First-principles data

We ran MACE-MPA-0 (machine-learned potential) on BaCuTiO4 (I4mm) (at 4 GPa) and found that its volume is 12.8 Å^3/atom. When Al$_4$PAs$_3$ (Pmm2) is calculated with PBE, the volume is 22.8 Å^3/atom. When BaTiO$_2$S (P4/mmm) is calculated with PBE, the volume is 16.4 Å^3/atom. We ran PBEsol on CdSTe$_4$ (Pmn2$_1$) and found that its volume is 30.8 Å^3/atom. We ran MACE-MPA-0+D3(BJ) (machine-learned potential) on Mg$_3$CdZn$_4$O$_8$ (Pm) (+3% biaxial strain in the (001) plane) and found that its volume is 12.8 Å^3/atom. When Ir$_4$Cd (R$\bar{3}$m) (+1.5% biaxial strain in the (0001) plane) is calculated with PBEsol, the volume is 15.2 Å^3/atom. When Co$_6$Pd (C2/m) (-2% biaxial strain in the (100) plane) is calculated with MEAM (force field), the volume is 11.5 Å^3/atom. We ran rSCAN on PbSn4Te5 (I4/mmm) (+2% biaxial strain in the (100) plane) and found that its volume is 33.8 Å^3/atom.